We ran r²SCAN+rVV10 on tetragonal-phase ZrO$_2$ with space group P42/nmc (clamped to the polar phase's (001) plane at -2% biaxial strain, in its own lowest orientation) (remark: this method missed its lab check) and found that its average clamped static dielectric constant is 38.5, its static permittivity normal to the film at fixed strain, with its fourfold axis in the film's plane is 52.7, its smallest principal component of the clamped static dielectric tensor is 18.3, its middle principal static relative permittivity at fixed strain is 44.5 and its maximum principal static dielectric constant, strain-clamped is 52.7.
We ran DFT (LDA) on polar orthorhombic (Pca21) Hf0.5Zr0.5O2 with Sr on 3.12% of the cation sites and compensating vacancies on 1.56% of the O sites ((111) film at +3% biaxial strain, one quasi-random Zr16Hf15SrO63 cell) (remark: not checked against measurements) and found that its average clamped static dielectric constant is 28.4, its low-frequency dielectric constant along the growth direction at constant strain is 28.0, its ε$_∞$ (mean) is 5.26, its static k value along the long a-axis at fixed strain is 23.1, its constant-strain static dielectric constant, b-axis component is 30.0 and its κ along the polar axis c (static, fixed strain) is 32.1.
We ran DFT (LDA) on tetragonal (P42/nmc) Hf$_{0.5}$Zr$_{0.5}$O$_2$ co-doped with Y on 3.12% and Gd on 3.12% of the cation sites, with compensating vacancies on 1.56% of the O sites (stress-free, one quasi-random Hf15Zr15YGdO63 cell) (remark: the same calculation in r2SCAN+rVV10 missed its lab check) and found that its average clamped static dielectric constant is 38.6, its smallest principal component of the clamped static dielectric tensor is 23.1, its middle principal static relative permittivity at fixed strain is 42.6 and its maximum principal static dielectric constant, strain-clamped is 50.0.
When an anatase cell of 8 TiO$_2$ units with 6 of its titanium atoms replaced by tin (one quasi-random cell, stress-free, space group C2/m, the ideal anatase cell's axes a ≤ b, single domain at 0 K and fixed strain) is calculated with DFT (LDA) (remark: the same calculation in r2SCAN+rVV10 missed its lab check), the ⟨ε$_s$⟩ is 12.9, the static relative permittivity along the a axis is 13.7, the static relative permittivity along the b axis is 14.2 and the static ε$_r$ along c is 10.9.
When HfO$_2$:(In,Ta) in the polar Pca2₁ phase, on 3.12% and 3.12% of cation sites respectively (stress-free, one quasi-random Hf30InTaO64 cell) is calculated with DFT-r2SCAN, the average clamped static dielectric constant is 21.9, the static k value along the long a-axis at fixed strain is 19.4, the constant-strain static dielectric constant, b-axis component is 24.0 and the κ along the polar axis c (static, fixed strain) is 22.3.
When m-Hf$_{0.5}$Zr$_{0.5}$O$_2$ (P21/c) (clamped to the polar phase's (001) plane at +2% biaxial strain, in its own lowest orientation, one quasi-random Hf16Zr16O64 cell) is calculated with DFT-PBEsol (remark: not checked against measurements), the average clamped static dielectric constant is 19.3, the clamped out-of-plane static permittivity, with the long and twofold axes both in the film plane is 22.1, the ε$_∞$ (mean) is 5.11, the smallest principal component of the clamped static dielectric tensor is 16.2, the middle principal static relative permittivity at fixed strain is 19.5 and the maximum principal static dielectric constant, strain-clamped is 22.1.
We ran DFT (LDA) on Ca-doped tetragonal (P42/nmc) Hf$_{0.5}$Zr$_{0.5}$O$_2$ with Ca on 3.12% of cation sites and compensating vacancies on 1.56% of O sites (clamped to the polar phase's (001) plane at 0% biaxial strain, in its own lowest orientation, one quasi-random Zr16Hf15CaO63 cell) (remark: the same calculation in r2SCAN+rVV10 missed its lab check; functionals disagree widely) and found that its average clamped static dielectric constant is 50.5, its static permittivity normal to the film at fixed strain, with its fourfold axis in the film's plane is 64.7, its smallest principal component of the clamped static dielectric tensor is 20.2, its middle principal static relative permittivity at fixed strain is 63.9 and its maximum principal static dielectric constant, strain-clamped is 67.3.
We ran DFT-PBEsol on perovskite-type SrTiO$_3$ with 2 Nb on the Ti sublattice and 1 vacancy on the Sr sublattice per 8 formula units (lowest arrangement found, stress-free, space group P2, pseudocubic axes a ≤ b ≤ c, single domain at 0 K and fixed strain) (remark: the same calculation in r2SCAN+rVV10 missed its lab check; a very soft mode makes the permittivity uncertain along one axis; the cell is polar, so this may be a frozen ferroelectric's response; omits the quantum motion that keeps real SrTiO3 non-polar) and found that its ⟨ε$_s$⟩ is 330, its static relative permittivity along the a axis is 440, its static relative permittivity along the b axis is 475 and its static ε$_r$ along c is 76.8.
When Al-doped tetragonal (P42/nmc) Hf$_{0.5}$Zr$_{0.5}$O$_2$ with Al on 6.25% of cation sites and compensating vacancies on 1.56% of O sites (clamped to the polar phase's (111) plane at -3% biaxial strain, in its own lowest orientation, one quasi-random Hf15Zr15Al2O63 cell) is calculated with DFT (LDA) (remark: the same calculation in r2SCAN+rVV10 missed its lab check; the tetragonal cell is distorted, and is tetragonal only on average; functionals disagree widely), the average clamped static dielectric constant is 53.1, the static permittivity normal to the film at fixed strain, with its fourfold axis at about 55° to the film's normal is 76.7, the smallest principal component of the clamped static dielectric tensor is 19.4, the middle principal static relative permittivity at fixed strain is 36.9 and the maximum principal static dielectric constant, strain-clamped is 103.0.
When m-phase HfO$_2$ (P21/c) with a silicon content of 6.25% of all cations (clamped to the polar phase's (111) plane at +1% biaxial strain, in its own lowest orientation, one quasi-random Hf30Si2O64 cell) is calculated with DFT-PBEsol (remark: not checked against measurements; the monoclinic phase is strongly distorted), the average clamped static dielectric constant is 27.8, the ε$_r$,⊥ (static, clamped), long axis ~55° and twofold axis ~55° to the film's normal, normal within its acute angle is 24.2, the ε$_∞$ (mean) is 4.87, the smallest principal component of the clamped static dielectric tensor is 17.4, the middle principal static relative permittivity at fixed strain is 25.9 and the maximum principal static dielectric constant, strain-clamped is 40.0.
We ran DFT-PBEsol on Zn-doped tetragonal (P42/nmc) ZrO$_2$ with Zn on 9.38% of cation sites and compensating vacancies on 4.69% of O sites (stress-free, one quasi-random Zr29Zn3O61 cell) (remark: the same calculation in r2SCAN+rVV10 missed its lab check; the tetragonal cell is distorted, and is tetragonal only on average) and found that its average clamped static dielectric constant is 29.7, its smallest principal component of the clamped static dielectric tensor is 26.7, its middle principal static relative permittivity at fixed strain is 29.3 and its maximum principal static dielectric constant, strain-clamped is 33.0.
When polar orthorhombic (Pca21) Hf0.5Zr0.5O2 with Y on 6.25% of the cation sites and compensating vacancies on 1.56% of the O sites (stress-free, one quasi-random Hf15Zr15Y2O63 cell) is calculated with DFT-HSE06, the average clamped static dielectric constant is 22.7, the static k value along the long a-axis at fixed strain is 19.6, the constant-strain static dielectric constant, b-axis component is 23.9 and the κ along the polar axis c (static, fixed strain) is 24.6.
When tetragonal (P42/nmc) ZrO2 with Ba on 3.12% of the cation sites and compensating vacancies on 1.56% of the O sites (clamped to the polar phase's (001) plane at -2% biaxial strain, in its own lowest orientation, one quasi-random Zr31BaO63 cell) is calculated with r²SCAN+rVV10 (remark: this method missed its lab check), the average clamped static dielectric constant is 49.1, the out-of-plane static k value at fixed strain (4-fold axis perpendicular to the film plane) is 20.9, the smallest principal component of the clamped static dielectric tensor is 20.8, the middle principal static relative permittivity at fixed strain is 56.5 and the maximum principal static dielectric constant, strain-clamped is 70.1.
When rutile TiO2 with 2 Al for Ti and 1 O vacancy in 16 formula units (lowest arrangement found, (100) film at +1% biaxial strain, space group P1, the ideal rutile cell's axes, single domain at 0 K and fixed strain) is calculated with DFT (LDA) (remark: the same calculation in r2SCAN+rVV10 missed its lab check; the rutile cell can't hold a distortion that may lower it; the cell is polar, so this may be a frozen ferroelectric's response; undoped rutile TiO2 comes out much too soft), the ⟨ε$_s$⟩ is 341, the through-thickness static relative permittivity is 87.7, the static relative permittivity along the a axis is 88.2, the static relative permittivity along the b axis is 101 and the static ε$_r$ along c is 830.
We ran DFT (LDA) on m-phase HfO$_2$ (P21/c) with a cerium content of 6.25% of all cations (clamped to the polar phase's (001) plane at +2% biaxial strain, in its own lowest orientation, one quasi-random Hf30Ce2O64 cell) (remark: not checked against measurements) and found that its average clamped static dielectric constant is 18.2, its clamped out-of-plane static permittivity, with the long and twofold axes both in the film plane is 20.9, its ε$_∞$ (mean) is 5.11, its smallest principal component of the clamped static dielectric tensor is 15.4, its middle principal static relative permittivity at fixed strain is 18.4 and its maximum principal static dielectric constant, strain-clamped is 20.9.
When monoclinic ZrO$_2$ (P21/c) alloyed with La and Nb at 6.25% and 6.25% of the metal sites, respectively (stress-free, one quasi-random Zr28La2Nb2O64 cell) is calculated with DFT-PBEsol, the average clamped static dielectric constant is 22.7, the smallest principal component of the clamped static dielectric tensor is 18.1, the middle principal static relative permittivity at fixed strain is 23.8 and the maximum principal static dielectric constant, strain-clamped is 26.1.
When Pca2₁ HfO$_2$ with 18.8% Cr on cation sites, compensated by vacancies on 4.69% of O sites (stress-free, one quasi-random Hf26Cr6O61 cell) is calculated with r²SCAN+rVV10, the average clamped static dielectric constant is 21.6, the static k value along the long a-axis at fixed strain is 19.7, the constant-strain static dielectric constant, b-axis component is 21.6 and the κ along the polar axis c (static, fixed strain) is 23.6.
We ran DFT-PBEsol on the rock-salt phase of MgO ((001) film at 0% biaxial strain, space group Fm-3m, pseudocubic axes a ≤ b, single domain at 0 K and fixed strain) (remark: not checked against measurements; r2SCAN+rVV10 misses the rise in permittivity seen in real (Be,Mg)O films) and found that its ⟨ε$_s$⟩ is 10.1, its through-thickness static relative permittivity is 10.1, its static relative permittivity along the a axis is 10.1, its static relative permittivity along the b axis is 10.1 and its static ε$_r$ along c is 10.1.
We ran DFT-PBEsol on Ruddlesden-Popper-type Ca$_2$ZrO$_4$ ((001) film at 0% biaxial strain, space group Pbca, the ideal Ruddlesden-Popper cell's axes a ≤ b, single domain at 0 K and fixed strain) (remark: not checked against measurements) and found that its ⟨ε$_s$⟩ is 22.1, its through-thickness static relative permittivity is 15.4, its static relative permittivity along the a axis is 25.5, its static relative permittivity along the b axis is 25.5 and its static ε$_r$ along c is 15.4.
We ran DFT-PBEsol on the rutile polymorph of TiO$_2$ ((001) film at -1% biaxial strain, space group P42/mnm, the ideal rutile cell's axes a ≤ b, single domain at 0 K and fixed strain) (remark: the same calculation in r2SCAN+rVV10 missed its lab check; functionals disagree over twofold along one direction; undoped rutile TiO2 comes out much too soft) and found that its ⟨ε$_s$⟩ is 410, its through-thickness static relative permittivity is 670, its static relative permittivity along the a axis is 278, its static relative permittivity along the b axis is 278 and its static ε$_r$ along c is 670.
We ran r²SCAN+rVV10 on polar orthorhombic (Pca21) ZrO2 with Ce on 12.5% of the cation sites (stress-free, one quasi-random Zr28Ce4O64 cell) and found that its average clamped static dielectric constant is 27.9, its static k value along the long a-axis at fixed strain is 23.3, its constant-strain static dielectric constant, b-axis component is 28.9 and its κ along the polar axis c (static, fixed strain) is 31.6.
When o-ZrO$_2$ (Pca21) with 6.25 cation % Sr filled layer by layer into adjacent cation planes stacked along [001] and compensating vacancies at 3.12% of the O positions (stress-free, Zr30Sr2O62 cell) is calculated with DFT (LDA), the average clamped static dielectric constant is 27.7, the static k value along the long a-axis at fixed strain is 22.9, the constant-strain static dielectric constant, b-axis component is 26.7 and the κ along the polar axis c (static, fixed strain) is 33.5.
We ran DFT (LDA) on polar orthorhombic (Pca21) Hf0.5Zr0.5O2 with Ga on 6.25% of the cation sites and compensating vacancies on 1.56% of the O sites ((111) film at +2% biaxial strain, one quasi-random Hf15Zr15Ga2O63 cell) (remark: not checked against measurements) and found that its average clamped static dielectric constant is 25.8, its low-frequency dielectric constant along the growth direction at constant strain is 26.1, its ε$_∞$ (mean) is 5.25, its static k value along the long a-axis at fixed strain is 20.9, its constant-strain static dielectric constant, b-axis component is 27.4 and its κ along the polar axis c (static, fixed strain) is 29.1.
When ZrO$_2$:(Y,Ta) in the polar Pca2₁ phase, on 3.12% and 3.12% of cation sites respectively (stress-free, one quasi-random Zr30YTaO64 cell) is calculated with DFT-r2SCAN, the average clamped static dielectric constant is 26.1, the static k value along the long a-axis at fixed strain is 22.0, the constant-strain static dielectric constant, b-axis component is 28.4 and the κ along the polar axis c (static, fixed strain) is 27.8.
When tetragonal (P42/nmc) Hf0.5Zr0.5O2 with Zn on 6.25% of the cation sites and compensating vacancies on 3.12% of the O sites (stress-free, one quasi-random Hf15Zr15Zn2O62 cell) is calculated with DFT-r2SCAN (remark: the same calculation in r2SCAN+rVV10 missed its lab check), the average clamped static dielectric constant is 47.9, the smallest principal component of the clamped static dielectric tensor is 20.1, the middle principal static relative permittivity at fixed strain is 41.6 and the maximum principal static dielectric constant, strain-clamped is 81.9.
We ran DFT-PBEsol on ZrO$_2$, tetragonal, S.G. P42/nmc, 6.25% of cation sites occupied by Ti (clamped to the polar phase's (111) plane at -3% biaxial strain, in its own lowest orientation, one quasi-random Zr30Ti2O64 cell) (remark: the same calculation in r2SCAN+rVV10 missed its lab check; the tetragonal cell is distorted, and is tetragonal only on average) and found that its average clamped static dielectric constant is 50.8, its static permittivity normal to the film at fixed strain, with its fourfold axis at about 55° to the film's normal is 70.7, its smallest principal component of the clamped static dielectric tensor is 17.9, its middle principal static relative permittivity at fixed strain is 40.0 and its maximum principal static dielectric constant, strain-clamped is 94.6.
When the rutile polymorph of TiO$_2$ ((101) film clamped to the lattice of MoO2, space group P1, the ideal rutile cell's axes, single domain at 0 K and fixed strain) is calculated with r²SCAN+rVV10 with PBEsol's Born charges and ε∞ (remark: this method missed its lab check; undoped rutile TiO2 comes out much too soft), the ⟨ε$_s$⟩ is 133, the through-thickness static relative permittivity is 124, the static relative permittivity along the a axis is 96.4, the static relative permittivity along the b axis is 113 and the static ε$_r$ along c is 189.
We ran DFT-PBEsol on polar orthorhombic Hf$_{0.5}$Zr$_{0.5}$O$_2$ containing Ge on 6.25% of cation sites and uncompensated V_O on 1.56% of O sites (stress-free, one quasi-random Hf15Zr15Ge2O63 cell) (remark: not checked against measurements) and found that its average clamped static dielectric constant is 26.0, its ε$_∞$ (mean) is 5.36, its static k value along the long a-axis at fixed strain is 24.1, its constant-strain static dielectric constant, b-axis component is 27.2 and its κ along the polar axis c (static, fixed strain) is 26.6.
We ran r²SCAN+rVV10 on HfO$_2$, tetragonal, S.G. P42/nmc, 6.25% of cation sites occupied by Sn (clamped to the polar phase's (111) plane at +2% biaxial strain, in its own lowest orientation, one quasi-random Hf30Sn2O64 cell) (remark: this method missed its lab check; the tetragonal cell is distorted, and is tetragonal only on average) and found that its average clamped static dielectric constant is 60.3, its static permittivity normal to the film at fixed strain, with its fourfold axis at about 55° to the film's normal is 27.8, its smallest principal component of the clamped static dielectric tensor is 17.2, its middle principal static relative permittivity at fixed strain is 33.5 and its maximum principal static dielectric constant, strain-clamped is 130.1.
When monoclinic HfO$_2$ (P21/c) alloyed with Y and Nb at 6.25% and 6.25% of the metal sites, respectively (stress-free, one quasi-random Hf28Y2Nb2O64 cell) is calculated with DFT-PBEsol, the average clamped static dielectric constant is 19.3, the smallest principal component of the clamped static dielectric tensor is 15.6, the middle principal static relative permittivity at fixed strain is 20.1 and the maximum principal static dielectric constant, strain-clamped is 22.1.
When m-phase Hf$_{0.5}$Zr$_{0.5}$O$_2$ (P21/c) with a carbon content of 12.5% of all cations (stress-free, one quasi-random Hf14Zr14C4O64 cell) is calculated with DFT-r2SCAN, the average clamped static dielectric constant is 16.1, the smallest principal component of the clamped static dielectric tensor is 14.9, the middle principal static relative permittivity at fixed strain is 16.0 and the maximum principal static dielectric constant, strain-clamped is 17.3.
When monoclinic (P21/c) ZrO2 with Sr on 6.25% of the cation sites and compensating vacancies on 3.12% of the O sites (stress-free, one quasi-random Zr30Sr2O62 cell) is calculated with DFT-r2SCAN, the average clamped static dielectric constant is 21.0, the smallest principal component of the clamped static dielectric tensor is 17.9, the middle principal static relative permittivity at fixed strain is 21.3 and the maximum principal static dielectric constant, strain-clamped is 23.9.